Task: estimate the transition-state theory on optB88-vdW//r2SCAN+rVV10 (no better than guessing on published processes) result for the initial uptake of tricarbonyl(trimethylenemethane)ruthenium after the inhibitor bis(dimethylamino)dimethylsilane (100 Pa; a full layer wherever it stays) on bare Co(0001) versus methylated amorphous SiO2 (a model of SiOCH), with 2.8 Si-CH3 and 1.4 OH per nm² (precursor at 10 Pa) (remark: r2SCAN+rVV10 missed its lab check on sticking probabilities; first steps on ideal surfaces, not a film's selectivity; one patch of a glass that a learned potential made; the limits are for a further step that takes 1 s or no time; the slab may have a lower form; this approach missed its lab check on selectivity; uptake on Co(0001) may be too high; uptake on SiOCH may be too high).
Answer: lower bound on log10(r_uptake on Co(0001) / r_uptake on SiOCH) at 150 °C 17.2, lower bound on log10(r_uptake on Co(0001) / r_uptake on SiOCH) at 250 °C 14.8, lower bound on log10(r_uptake on Co(0001) / r_uptake on SiOCH) at 350 °C 13.1, upper limit of log10(R_Co(0001)/R_SiOCH) for uptake at 150 °C 19.5, upper limit of log10(R_Co(0001)/R_SiOCH) for uptake at 250 °C 16.7 and upper limit of log10(R_Co(0001)/R_SiOCH) for uptake at 350 °C 14.7

Task: estimate the HSE06 on r2SCAN geometries result for an O atom (bonded to 1 In and 3 Zn at 2.03 to 2.38 Å) in amorphous In-Zn mixed oxide with a molar In-to-Zn ratio of 1:2 (defect-free, melt-quenched sample 1) (remark: such values missed their lab check; a learned potential made the glass).
Answer: ¹⁷O C_Q 4.82 MHz

Task: estimate the ωB97M-V/SMD//B3LYP-D4 result for the aqueous cleavage of the Si-N bond of Si(NHSiH3)(OH)2-NHSiH3 (a cluster model of silicon nitride) by water (helped by H3PO4) (3 further explicit waters, etchant at 1 mol/L, associative path) (remark: this method missed its lab check).
Answer: relative Gibbs energy of TS4 (Si-N bond breaking, 25 °C, separated reactants set to zero) 20.4 kJ/mol and ΔGPC relative to isolated reactants (T = 25 °C) -28.2 kJ/mol

Task: estimate the HSE result for N_Al in AlN (charge +3, spin 1/2, about Cs symmetry, nucleus: N with 3 N at 1.31 to 1.38 Å, part of the defect, 2.82 Å from the atom with the most spin).
Answer: integrated p spin density inside the atomic PAW sphere 0.003 electrons

Task: estimate the r2SCAN on r2SCAN+rVV10 geometries result for a freestanding ZrO₂ membrane with (001) faces and 6 cation layers, derived from the polar oIII polymorph (Pca2_1) (P along [001], 1×2 supercell, 2 each of OH⁻ on the (+) polar surface and H⁺ on the (−) polar surface, Zr-site doping with 2 Al plus 1 O vacancy per 53 Å² supercell, Al in cation layer 1 counted from the (+) surface) (remark: the same calculation in r2SCAN+rVV10 missed its lab check; includes a lasting rearrangement of the host; the doped film is only metastable with the dopants in the middle).
Answer: segregation energy E_seg relative to the slab centre (negative = favourable) -0.706 eV per Al

Task: estimate the HSE06-D3//r2SCAN+rVV10 result for tBuCOOH adsorbed on dried amorphous SiO2, with strained, exposed Si and 1.4 free OH per nm² (coverage 0.69 per nm², reacted: split into C5H9O2 (on Si) and H (on O), 1 O-H bond opened) (remark: the same calculation in r2SCAN+rVV10 missed its lab check; one small patch, and a learned potential made the glass; the surface is metastable, as it has a lower form; other products may be lower).
Answer: adsorption energy of the reacted state relative to the gas-phase molecule (negative if exothermic) -3.11 eV

Q: What does r²SCAN give for an O atom (bonded to 2 In and 1 Zn; 2.94 Å from the defect) at an O vacancy (charge 0; the missing O was bonded to 1 In, 1 Ga and 2 Zn; nearest metals In at 1.7 Å, Ga at 1.7 Å, Zn at 2.4 Å, Zn at 2.8 Å and In at 3.6 Å) in amorphous InGaZnO4 (remark: not checked against measurements; a learned potential made the glass; with the core hole its sign may differ)?
A: The O 1s binding energy shift without final-state effects, relative to the O average in the defect-free film is -0.34 eV and the initial-state ΔBE(O 1s) vs. the same atom without the defect is 0.07 eV.

Task: estimate the r²SCAN result for the Si_In–N_O pair in c-In₂O₃ (q = +3, point group C1).
Answer: N-O bond distance at the defect site 1.370 Å, average Si–O bond length over 2 bonds to the defect Si 1.731 Å and total magnetic moment (spin contribution) 1 μ_B

Task: estimate the HSE result for one F atom replacing one O atom in amorphous In-Ga oxide (In:Ga atomic ratio 2:1) (EF = E_CBM, μ referenced to ½F₂ and ½O₂) (remark: a learned potential made the glass; not checked against measurements; some of its traps are shallow in r2SCAN, and may ionise in a larger cell).
Answer: σ of the defect formation energy E^f over all sampled sites for q = -1 0.53 eV

Q: What does r2SCAN on r2SCAN+rVV10 geometries give for the 8-cation-layer unsupported (100) slab of anatase TiO₂ (space group I41/amd) (2 by 1 cell, each surface having taken up 4 HCl for every 72 Å²) (remark: not checked against measurements)?
A: The specific surface energy (mean of both faces, relative to the crystal and free HCl at 0 K) is -0.2 J m-2 and the ΔE_ads per HCl vs. the bare slab (exothermic if negative) is -1.108 eV.

Task: estimate the r²SCAN result for Hf_Ga in GaAs (charge state +1).
Answer: off-center displacement of Hf 0.00 Å

Task: estimate the r2SCAN+rVV10 result for AlN with 16.7% cation-site La doping in the layered-hexagonal (h-BN-type) phase, layers held planar (in-plane cell vectors of the wurtzite phase's (0001) plane scaled by +1% biaxial strain, one special quasi-random Al₄₀La₈N₄₈ cell).
Answer: average AIM (Bader) charge of Al 2.49 e, average AIM (Bader) charge of La 1.81 e and average AIM (Bader) charge of N -2.38 e